inverse spinel Cd2SnO4 (space group Imma) by PET-OMAD-S (machine-learned potential) => energy relative to the Pbam structure 19.87 meV/atom